DFT results

CdCl6CsTl(11-20) surface (space group P312, no. 149), 6.8 Å film by HISS (remark: doubtful: it includes the strain energy of another functional's geometry) → surface energy 0.10 J m-2